Computed values

compound	system	theory	remark	net number of Ir atoms deposited per unit area per cycle at 100 °C [atoms/nm²]
thermal ALD of Ir on Ir(111) using CpIr(C2H4)2 and O3	doses: 10 Pa for 2 s then 100 Pa for 10 s, with 5 s purges	a mean-field microkinetic model on optB88-vdW//rev-vdW-DF2 (worse than guessing on published processes)	this model missed its lab check; the model has no sink for the precursor's carbon, so any that stays limits growth; saturation is unsure, as dense layers rebuild the surface; no growth of Ir, with solid IrO2 favoured; that may be false, as this functional puts deposition too far uphill; not yet steady	0.016